First-principles data

At the r2SCAN on r2SCAN+rVV10 geometries level, a C atom (in C8H19MoN2O; bonded to 3 H and C; one of 6 alike) of the adsorbed product of the step O-Mo(NtBu)2(NMe2)* + H2O → O-Mo(NtBu)2(OH)* + HNMe2 (earlier: Mo(NtBu)2(NMe2)2 binds at O-H and loses NMe2 as HNMe2) on (101)-oriented α-cristobalite SiO2 with a single-silanol surface concentration of 4.9 × 10¹⁴ cm⁻² (coverage 0.61 × 10¹⁴ cm⁻²) (remark: the product may have lower forms) shows a Bader charge on C in the ground state of -0.03 e, an atoms-in-molecules (AIM) charge on C with the core vacancy present and its charge counted of -1.11 e, an increase in the adsorbate's Bader electron population with the core hole (an overestimate of the charge transfer) of 0.08 and a range of initial-state C 1s core-level shifts among like atoms (max − min) of 0.32 eV. At the r2SCAN on r2SCAN+rVV10 geometries level, a C atom (in C3H9Si; bonded to 3 H and Si; one of 3 alike) of reacted SiMe3Cl (split into C3H9Si (on O) and Cl (on Ru)) on Ru(0001)-(2×2) with 0.25 ML of O in hcp sites (coverage 0.99 × 10¹⁴ cm⁻²) (remark: other products may be lower) shows a Bader charge on C in the ground state of -0.75 e, an atoms-in-molecules (AIM) charge on C with the core vacancy present and its charge counted of -1.42 e, an increase in the adsorbate's Bader electron population with the core hole (an overestimate of the charge transfer) of 0.30 and a range of initial-state C 1s core-level shifts among like atoms (max − min) of 0.06 eV.